La2MnSb4 (P-4m2, No. 115), under +5.4% shear between [100] and [001] | DFT-LDA | net moment 0.00 μB/atom
MnVO4 (P2_1/c, No. 14), +1.6% (010) biaxial strain | DFT-LDA | net moment 0.60 μB/atom